First-principles data

- monoclinic SnGeSe$_2$ in P2$_1$/m, No. 11, freestanding sheet, N = 2 layers: LDA conduction-band effective mass 0.18 m₀
- monoclinic Ti$_2$WSi$_6$ in C2/m, No. 12, (100) surface plane, thickness t = 8.1 Å: GGA-PBE density of states within about 0.2 eV of the Fermi energy 0.460 states/eV per atom
- trigonal ScGe$_2$SbTe$_5$ in P3m1, No. 156: r²SCAN calculated largest E$_g$ near the Fermi energy 0.363 eV, calculated gap between the highest occupied and lowest unoccupied levels 0.363 eV
- MgHgZn3S5 in R3m: GGA-PBEsol lowest optical-branch frequency at the BZ center (negative for an imaginary mode) 28.98 cm^-1